[AM05] monoclinic MoNbAl6 (#12): magnetic moment = 0.05 μB per atom
[DFT-LDA] monoclinic Sc6In3PN2 (#12): calculated E_gap = 0.00 eV
[GGA-PBEsol] tetragonal SrLaRu2Ge2 (#99): C33 = 56.62 GPa, C44 = 23.35 GPa, free-carrier plasma energy averaged over all directions = 2.708 eV, intraband plasma frequency ωp (E ∥ ab) = 2.524 eV, free-carrier plasma energy in the c direction = 3.043 eV, mean ρ0 × λ over crystal directions = 19.75 10⁻¹⁶ Ω m²
[GGA-PBEsol] tetragonal BaSr3AsBiO (#107): calculated E_gap = 0.73 eV
[r²SCAN] Li2CdSiS3Te (Cm): theoretical density = 3.454 g/cc, mean NN distance = 2.308 Å, a-axis length = 8.125 Å, lattice constant b = 7.915 Å, lattice parameter c = 6.854 Å, lattice angle β of the conventional cell = 124.4 degrees
[r²SCAN] tetragonal TlSb2O4Br (#123): V/N = 16.4 Å³ per atom
[r2SCAN+D3(BJ)] orthorhombic BiN2F5 (#71), +1.2% shear, axes [010] and [100]: mean NN distance = 1.767 Å, minimum first-shell distance around F = 1.963 Å, longest F–X distance (X = first-shell neighbor) = 2.139 Å
[GGA-PBEsol] hexagonal WNi3 (#194): V/N = 11.5 Å³ per atom